DFT results

According to r²SCAN-D4//ωB97X-D3(BJ), the gas-phase formation of Al(C2H5)Cl2 and Zn(C2H5)Cl from AlCl3 and Zn(C2H5)2 via ligand exchange (remark: not checked against measurements) has a H(products) − H(reactants) at 298 K of -23.3 kJ mol⁻¹. According to r²SCAN-D4/SMD//B3LYP-D4, the wet-etch step in which aqueous HF2⁻ breaks the Si-H bond of the silicon model cluster Si(SiH3)3-H (extra explicit waters: 3, etchant: 1 M, mechanism: associative) (remark: this method missed its lab check) has a Gibbs free energy of association of the separated reactants into the reactant complex at 25 °C of 27.1 kJ mol⁻¹, a Gibbs free energy of the first transition state (Si-F bond formation and 2 H transfers) relative to the separated reactants at 25 °C of 67.0 kJ mol⁻¹, a ΔGIM relative to the sum of the isolated reactants (adduct intermediate, T = 25 °C) of 60.6 kJ mol⁻¹, a ΔG‡ of TS2 (Si–H scission with H transfer, 25 °C) measured from the separated reactants of 75.8 kJ mol⁻¹ and a Gibbs free energy change from the separated reactants to the product complex at 25 °C of -24.0 kJ mol⁻¹.